First-principles data

compound	space group	theory	magnetic moment per atom [μB/atom]
2H-BaMnO3	P63/mmc	r²SCAN	0.00